DFT results

When an isolated Sn atom in bulk Cu subjected to −1.5 GPa at 370 °C is calculated with PBEsol energies in the five-frequency model (remark: positive pressure is hydrostatic tension), the Q (impurity diffusion) is 1.87 eV.